gas-phase ion-pair formation e⁻ + GaH(NMe2)2 → GaH(NMe2)⁺ + NMe2⁻ + e⁻ | r2SCAN-D4//ωB97X-D3(BJ) (remark: not checked against measurements) | thermodynamic threshold energy at 0 K 9.20 eV
gas-phase dissociative ionization e⁻ + ScCl2(SMe) → ScCl2⁺ + SMe + 2 e⁻ | CCSD(T)//ωB97X-D3(BJ) (remark: not checked against measurements) | thermodynamic threshold energy at 0 K 10.94 eV
P(NH₂)⁺ + NH₂ + 2e⁻ channel in electron ionization of gas-phase P(NH₂)₂ | PBE0-D3(BJ)//ωB97X-D3(BJ) (remark: not checked against measurements) | thermodynamic threshold energy at 0 K 10.85 eV
the gas-phase dissociative ionization e⁻ + SiH3CH2SiH2Me → CH3SiH2CH2SiH2 + H⁺ + 2 e⁻, parent molecule: 1,3-disilabutane | CCSD(T)//ωB97X-D3(BJ) (remark: not checked against measurements) | thermodynamic threshold energy at 0 K 17.49 eV
the gas-phase ion-pair formation e⁻ + chd → C6H7⁺ (SMILES [CH]1C=CC=CC1) + H⁻ + e⁻, parent molecule: 1,3-cyclohexadiene | r2SCAN-D4//ωB97X-D3(BJ) (remark: not checked against measurements) | thermodynamic threshold energy at 0 K 8.98 eV
SiCl₂⁻ formation through loss of neutral PH₃ in DEA to gaseous SiCl₂(PH₃) | PBE0-D3(BJ)//ωB97X-D3(BJ) (remark: not checked against measurements) | thermodynamic threshold energy at 0 K -0.83 eV
SiH(NH₂)⁻ formation through loss of neutral NH₂ in DEA to gaseous SiH(NH₂)₂ | r2SCAN-D4//ωB97X-D3(BJ) (remark: not checked against measurements) | thermodynamic threshold energy at 0 K 2.75 eV
ionizing collision of an electron with a free SiCl₃(NCO) molecule producing SiCl₂(NCO) + Cl⁺ + 2e | ωB97M-V//ωB97X-D3(BJ) (remark: not checked against measurements) | thermodynamic threshold energy at 0 K 17.82 eV
gas-phase dissociative electron attachment e⁻ + PH(NMe2) → P(NMe2)⁻ + H | ωB97M-V//ωB97X-D3(BJ) (remark: not checked against measurements) | thermodynamic threshold energy at 0 K 2.53 eV
H⁻ production by DEA to gas-phase IrH₂ with IrH as the neutral fragment | PBE0-D3(BJ)//ωB97X-D3(BJ) (remark: not checked against measurements) | thermodynamic threshold energy at 0 K 2.40 eV
CCl₂I⁺ + H + 2e⁻ channel in electron ionization of gaseous CHCl₂I | PBE0-D3(BJ)//ωB97X-D3(BJ) | thermodynamic threshold energy at 0 K 11.55 eV
the gas-phase dissociative ionization e⁻ + PH2(tBu) → PH(tBu) + H⁺ + 2 e⁻ | PBE0-D3(BJ)//ωB97X-D3(BJ) (remark: not checked against measurements) | thermodynamic threshold energy at 0 K 16.95 eV
the gas-phase dissociative ionization e⁻ + RuI2(CO) → RuI2⁺ + CO + 2 e⁻ | CCSD(T)//ωB97X-D3(BJ) (remark: not checked against measurements; a ground state's spin is unsure) | thermodynamic threshold energy at 0 K 10.25 eV
the gas-phase ion-pair formation e⁻ + SnHF → SnH⁺ + F⁻ + e⁻ | PBE0-D3(BJ)//ωB97X-D3(BJ) (remark: not checked against measurements) | thermodynamic threshold energy at 0 K 8.94 eV
gas-phase ion-pair formation e⁻ + MoCp(allyl) → Mo(allyl)⁺ + Cp⁻ + e⁻ | B2GP-PLYP-D3(BJ)//ωB97X-D3(BJ) (remark: not checked against measurements; a ground state's spin is unsure) | thermodynamic threshold energy at 0 K 8.63 eV
gas-phase dissociative electron attachment e⁻ + Ta(NEt)H3 → Ta(NEt)H2 + H⁻ | PBE0-D3(BJ)//ωB97X-D3(BJ) (remark: not checked against measurements) | thermodynamic threshold energy at 0 K 2.71 eV